surface reaction CH3Br(a) → CH3(a) + Br(a) on the N termination of ε-TaN(10-11) by rev-vdW-DF2 → C–Br distance in the transition state, breaking bond 2.78 Å, magnitude of the TS imaginary frequency with the slab atoms held fixed 118 cm^-1, Q_ads^TS (Bader, net) -0.49 e, change in forward activation energy on including zero-point energy -0.10 eV
CH3Br* dissociation to CH3* + Br* over Si-terminated TiSi(210) (lattice constants b < c < a) by rev-vdW-DF2 → C–Br distance in the transition state, breaking bond 2.51 Å, magnitude of the TS imaginary frequency with the slab atoms held fixed 337 cm^-1, Q_ads^TS (Bader, net) -0.38 e, change in forward activation energy on including zero-point energy -0.07 eV